Simulation summary

formula; space group; method; remark; E_form [eV atom⁻¹]
Al₂TiW₅; #115; WC; doubtful: it includes the strain energy of another functional's geometry; -0.15
ordered Nb₀.₅Ta₀.₅Mo₂; #65; HSE06; -; -0.17
ScGd₃O; #221; HSE06; not the ground state; -1.09
half-Heusler TaFeSb; F-43m; r2SCAN+rVV10; -; -0.20
CuLaBN; #129; r2SCAN; -; -0.91
InAuTe₄; #12; PET-OMat-S (machine-learned potential); -; -0.13
In₂Pd; #129; HSE06; doubtful: it includes the strain energy of another functional's geometry; -0.41
Sn₂CuAg; #123; r2SCAN; -; 0.23
Ga₂Zn₂VZrHf₂; #21; WC; doubtful: it includes the strain energy of another functional's geometry; -0.28
ZrTiB4; Immm; MS2; doubtful: it includes the strain energy of another functional's geometry; -1.01
PdFe₄Nb; #216; HSE06; -; -0.05
Ga₂IrRuY; #119; HSE06; -; -0.72
Hg2B; P-3m1; LDA; -; 0.39
ordered Sn₀.₀₆₂₅Ge₀.₇₅Si₀.₁₈₇₅; #156; r2SCAN+SOC; doubtful: it includes the strain energy of another functional's geometry; 0.04
Ga7N2P4As; R3m; LDA; doubtful: it includes the strain energy of another functional's geometry; -0.30
GaNaTe₂; #140; rVV10; -; -0.57